Simulation summary

1. clean (111) surface of iridium, surface Ir atom (bonded to 9 Ir, and to Cl and Ti of the adsorbate; 0.1 Å above the adsorbate-free surface's top heavy atom) beside intact adsorbed TiCl4, surface coverage 0.98 nm⁻²: PBEsol ΔSCF on r2SCAN+rVV10 geometries (remark: its lab check passed, but had no case like this) Ir 4f7/2 core-level binding energy relative to EF (calibrated against one experimental peak) 60.57 eV, ΔEB(Ir 4f7/2) relative to the substrate line -0.24 eV